Calculated properties

- Si<sub>5</sub>C in P-3m1: LDA electronic DOS in a window of about ±0.4 eV centered on the Fermi energy 0.126 states/eV per atom
- Ta2WMn in Fm-3m, (110) surface, 11.1 Å film: HISS calculated bandgap 0.00 eV
- GaAl4N5 in I4/m, (110) surface, 9.1 Å film: HSE electron affinity 2.27 eV
- Si<sub>2</sub>CN<sub>4</sub> in Pc: LDA calculated maximum bandgap in the neighbourhood of the Fermi energy 4.278 eV, calculated electronic gap between occupied and empty levels 4.278 eV